crystal & system & theory & remark & core-level Si 2p3/2 binding-energy shift (relative to Si bonded to O and 3 C in gaseous SiMe3(OH)) [eV] & initial-state part of the Si 2p3/2 shift (relative to Si bonded to O and 3 C in gaseous SiMe3(OH)) [eV] & final-state (screening) part of the Si 2p3/2 shift (relative to Si bonded to O and 3 C in gaseous SiMe3(OH)) [eV] \\
\hline
amorphous HfO2 with 6.7 OH per nm² & Si atom (bonded to O and 3 C) of intact adsorbed SiMe3(OH), coverage 0.84 per nm² & r2SCAN ΔSCF on r2SCAN+rVV10 geometries & not checked against measurements; one small patch, and a learned potential made the glass & -0.70 & 0.43 & -1.13 \\